Q: What does PBEsol give for MgIn2Se2Te2 (C2) (remark: doubtful)?
A: The mean high-frequency relative permittivity is 8.301 and the zero-frequency electronic refractive index (directional average) is 2.881.

Q: What does PBEsol give for AcLi3As2 (P-3m1) (remark: doubtful)?
A: The mean high-frequency relative permittivity is 13.30 and the zero-frequency electronic refractive index (directional average) is 3.647.

Q: What does r2SCAN+D3(BJ)-ATM give for NaH6PO6 (P212121)?
A: The mean high-frequency relative permittivity is 2.163 and the zero-frequency electronic refractive index (directional average) is 1.471.
As measured, NaH6PO6 (P212121) has a refractive index of 1.4629 (single value).

Q: What does EV93 give for GaAlPAs (Pmm2) (at 3 GPa)?
A: The mean high-frequency relative permittivity is 8.905 and the zero-frequency electronic refractive index (directional average) is 2.984.

Task: estimate the PBEsol result for MgCdSeTe (P3m1) (remark: doubtful: the k-mesh, or the interpolation on it, may be too coarse).
Answer: mean high-frequency relative permittivity 6.673

Q: What does PBEsol give for TiSiC2 (P63mc) ([0001]–[11-20] shear strain: +2.4%) (remark: doubtful)?
A: The mean high-frequency relative permittivity is 15.14 and the zero-frequency electronic refractive index (directional average) is 3.891.

Q: What does PBEsol give for In2NaBr3 (Immm)?
A: The mean high-frequency relative permittivity is 5.488 and the zero-frequency electronic refractive index (directional average) is 2.343.

Q: What does LDA give for cubic ZrBaO3?
A: The mean high-frequency relative permittivity is 4.922, the zero-frequency electronic refractive index (directional average) is 2.219 and the double refraction (n_e − n_o) is 0.000.
In the lab, it shows an electronic permittivity of 4.

Task: estimate the AK13 result for AgMgCl3 (P-31m).
Answer: mean high-frequency relative permittivity 2.797, zero-frequency electronic refractive index (directional average) 1.672 and double refraction (n_e − n_o) -0.061

Task: estimate the HLE16 result for PtSeBr (C2/m).
Answer: mean high-frequency relative permittivity 7.329 and zero-frequency electronic refractive index (directional average) 2.707

Q: What does PBEsol give for SiO2 (I41/amd) (+1% [100] uniaxial strain, lateral dimensions fixed)?
A: The mean high-frequency relative permittivity is 1.888 and the zero-frequency electronic refractive index (directional average) is 1.374.
Measurements on unstrained SiO2 (phase not stated) find an electronic permittivity of 2.37. Measurements on unstrained SiO2 (quartz, P3121) find a refractive index of 1.553 (at 589.3 nm, 293 K).

Q: What does PBEsol give for VLi3Te4 (P-43m) (remark: doubtful)?
A: The mean high-frequency relative permittivity is 4.821 and the zero-frequency electronic refractive index (directional average) is 2.196.

Q: What does PBEsol give for ordered AlAs0.75Sb0.25 (I212121) (remark: doubtful)?
A: The mean high-frequency relative permittivity is 10.40 and the zero-frequency electronic refractive index (directional average) is 3.225.

Q: What does EV93 give for InNaAsH (P63mc)?
A: The mean high-frequency relative permittivity is 7.351 and the zero-frequency electronic refractive index (directional average) is 2.711.

Q: What does PBEsol give for Hf2N2Se (Immm)?
A: The mean high-frequency relative permittivity is 8.551 and the zero-frequency electronic refractive index (directional average) is 2.924.

Task: estimate the PBEsol result for InKAs (C2/m) (remark: doubtful).
Answer: mean high-frequency relative permittivity 10.17 and zero-frequency electronic refractive index (directional average) 3.188